We ran r2SCAN on NbZr₂SrN₅ (Cmcm) and found that its mass per unit volume is 6.08 g cm⁻³, its signed distance to the hull of all other phases (positive above) is 30 meV/atom and its cohesion energy is 6.34 eV/atom.
We ran r2SCAN on Sr₂RbAsI₂ (P3̄m1) and found that its mass per unit volume is 4.10 g cm⁻³, its signed distance to the hull of all other phases (positive above) is 20 meV/atom and its cohesion energy is 3.31 eV/atom.
We ran r2SCAN+rVV10 on SnLa₂O₄ (C2/c) and found that its mass per unit volume is 5.98 g cm⁻³, its signed distance to the hull of all other phases (positive above) is 36 meV/atom and its cohesion energy is 6.43 eV/atom.
We ran r2SCAN+U on GaFe₃O₄F₄ (Pm) and found that its mass per unit volume is 4.84 g cm⁻³ and its signed distance to the hull of all other phases (positive above) is 21 meV/atom.
We ran r2SCAN on MnCaGeO₅ (C2/c) and found that its mass per unit volume is 4.52 g cm⁻³, its signed distance to the hull of all other phases (positive above) is 9 meV/atom and its cohesion energy is 5.27 eV/atom.
We ran r2SCAN+rVV10 on MoNbZrS₅ (Cmcm) and found that its mass per unit volume is 4.82 g cm⁻³, its signed distance to the hull of all other phases (positive above) is 34 meV/atom, its cohesion energy is 5.63 eV/atom and its total density of states (TDOS) at EF is 0.03 per eV per atom.
When WTaNaN₄ (P1̄) is calculated with r2SCAN, the mass per unit volume is 7.90 g cm⁻³, the signed distance to the hull of all other phases (positive above) is 26 meV/atom and the cohesion energy is 5.98 eV/atom.
We ran r2SCAN+rVV10 on Au₂CmBr₅ (P1̄) and found that its mass per unit volume is 7.50 g cm⁻³, its signed distance to the hull of all other phases (positive above) is 13 meV/atom and its cohesion energy is 3.47 eV/atom.
We ran r2SCAN on Ni₃FeAs₈ (P2/m) and found that its mass per unit volume is 7.13 g cm⁻³, its signed distance to the hull of all other phases (positive above) is 10 meV/atom, its cohesion energy is 3.70 eV/atom and its total density of states (TDOS) at EF is 0.18 per eV per atom.
We ran r2SCAN on ZnPd₂FeAs (P4/nmm) and found that its mass per unit volume is 8.90 g cm⁻³, its signed distance to the hull of all other phases (positive above) is 89 meV/atom, its cohesion energy is 3.74 eV/atom and its total density of states (TDOS) at EF is 0.28 per eV per atom.
We ran r2SCAN on InMg₂C (C2/m) and found that its mass per unit volume is 4.13 g cm⁻³, its signed distance to the hull of all other phases (positive above) is 91 meV/atom, its cohesion energy is 3.36 eV/atom and its total density of states (TDOS) at EF is 0.23 per eV per atom.
We ran r2SCAN+U on AgCoSe₂O₆ (R3) and found that its mass per unit volume is 5.37 g cm⁻³ and its signed distance to the hull of all other phases (positive above) is 101 meV/atom.
We ran r2SCAN on NbWCo2 (P-3) and found that its mass per unit volume is 11.67 g cm⁻³, its signed distance to the hull of all other phases (positive above) is 51 meV/atom, its cohesion energy is 5.98 eV/atom and its total density of states (TDOS) at EF is 0.53 per eV per atom.
When VTiNd₂O₆ (C2/m) is calculated with r2SCAN, the mass per unit volume is 6.71 g cm⁻³ and the signed distance to the hull of all other phases (positive above) is 22 meV/atom.
We ran r2SCAN on Co₂Fe₃Dy (P6/mmm) and found that its mass per unit volume is 8.63 g cm⁻³, its signed distance to the hull of all other phases (positive above) is 64 meV/atom and its total density of states (TDOS) at EF is 0.53 per eV per atom.
We ran r2SCAN on Al₃MgGeN₅ (P2₁) and found that its mass per unit volume is 3.78 g cm⁻³, its signed distance to the hull of all other phases (positive above) is 17 meV/atom and its cohesion energy is 5.29 eV/atom.
When IrMg₃O₅ (Pmmm) is calculated with r2SCAN, the mass per unit volume is 6.02 g cm⁻³, the signed distance to the hull of all other phases (positive above) is 252 meV/atom, the cohesion energy is 4.99 eV/atom and the total density of states (TDOS) at EF is 0.48 per eV per atom.
When FePO4 (P-42c) is calculated with r2SCAN+U, the mass per unit volume is 3.19 g cm⁻³ and the signed distance to the hull of all other phases (positive above) is 110 meV/atom. As measured, FePO4 (α, trigonal, P3121) has a density of 3.02 g/cm³.
When HfFe4P2 (P42/mnm) is calculated with r2SCAN, the mass per unit volume is 8.70 g cm⁻³, the signed distance to the hull of all other phases (positive above) is 7 meV/atom, the cohesion energy is 5.11 eV/atom and the total density of states (TDOS) at EF is 0.56 per eV per atom.
When V₂ZrO₆ (P2₁/c) is calculated with r2SCAN+U, the mass per unit volume is 5.16 g cm⁻³ and the signed distance to the hull of all other phases (positive above) is 5 meV/atom.
When P₃N₅ (Pnnm) is calculated with r2SCAN, the mass per unit volume is 3.58 g cm⁻³, the signed distance to the hull of all other phases (positive above) is 173 meV/atom and the cohesion energy is 4.51 eV/atom. Experiment gives P3N5 (α) a density of 2.77 g/cm³.
When In₂Fe₄NaSbO₁₂ (P2₁/c) is calculated with r2SCAN+U, the mass per unit volume is 5.60 g cm⁻³ and the signed distance to the hull of all other phases (positive above) is 38 meV/atom.
We ran r2SCAN+rVV10 on r-BS (R-3m) and found that its mass per unit volume is 2.59 g cm⁻³ and its cohesion energy is 5.18 eV/atom.
When Sn₃Li₂S₄ (R3̄m) is calculated with r2SCAN+rVV10, the mass per unit volume is 4.23 g cm⁻³, the signed distance to the hull of all other phases (positive above) is 160 meV/atom, the cohesion energy is 3.57 eV/atom and the total density of states (TDOS) at EF is 0.04 per eV per atom.